CoCu in R-3m (at 10 GPa) was studied in RPA@PBEsol (remark: doubtful: it includes the strain energy of another functional's geometry), where its enthalpy relative to the P-3m1 structure equals 98.04 meV/atom.